First-principles data

cubic GaAl$_3$N$_4$ (P$\bar{4}$3m), -1.5% biaxial strain in the (111) plane
functional: r2SCAN-L
energy relative to the unstrained cell: 7.830 meV/atom
mean in-plane stress, positive in tension: -7.962 GPa

Sc3Pt2Al (Immm)
functional: MACE-MPA-0 (machine-learned potential)
formation energy: -1.0 eV per atom

NaAgS (Cmme)
functional: r2SCAN meta-GGA
calculated smallest direct gap: 2.761 eV

hexagonal LiMgSb (P6$_3$mc)
functional: PET-OMat-S (machine-learned potential)
elastic constant C44: 13.38 GPa
Poisson's ratio (Hill average): 0.268
longitudinal speed of sound in a polycrystal: 3.882 km/s
transverse speed of sound in a polycrystal: 2.184 km/s
elastic Debye temperature: 248.7 K

tetragonal Fr$_2$AsOF$_5$ (I4mm)
functional: r2SCAN+D3(BJ)
electron effective mass: 0.66 electron masses

monoclinic scandium niobate (ScNbO$_4$) (P2$_1$/c)
functional: r2SCAN meta-GGA
formation energy: -3.3 eV per atom

SnSi3 (Pmmn)
functional: AM05
lowest optical phonon at the zone centre (negative if imaginary): 69.02 cm⁻¹

tetragonal BaMg$_2$Cu$_2$ (I4/mmm), -1.5% uniaxial strain along [001]
functional: HSE06 hybrid DFT
remark: without LO-TO splitting
highest zone-center phonon: 218 cm⁻¹

In3AlN3As (Pmm2)
functional: GGA-PBEsol
lowest optical phonon at the zone centre (negative if imaginary): 63.72 cm⁻¹

tetragonal LaZnSi$_3$ (I$\bar{4}$m2)
functional: DFT-LDA
density of states within about 0.2 eV of the Fermi level: 0.466 states/eV per atom

monoclinic MgFe$_2$O$_3$ (C2/m), at 3 GPa
functional: r2SCAN+rVV10
remark: not the ground state
volume: 9 Å³ per atom

Ti4Nb4Se3S (I4mm)
functional: r2SCAN+SOC
density of states within about 0.4 eV of the Fermi level: 0.600 states/eV per atom

triclinic MgZn$_3$Ge$_4$As$_8$ (P1), on the lattice of MgZn3Si4As8
functional: GGA-PBEsol
calculated smallest direct gap: 0.427 eV

trigonal Sc$_2$PtGa$_3$ (P3m1)
functional: HISS
calculated band gap: 0.0 eV

orthorhombic Ge$_3$Si$_2$C (Imm2)
functional: r2SCAN+D3(BJ)-ATM
volume: 17 Å³ per atom

trigonal KIrS$_2$ (P$\bar{3}$m1)
functional: SevenNet-l3i5 (machine-learned potential)
elastic constant C44: 19.13 GPa
Poisson's ratio (Hill average): 0.323
longitudinal speed of sound in a polycrystal: 4.081 km/s
transverse speed of sound in a polycrystal: 2.088 km/s
elastic Debye temperature: 252.5 K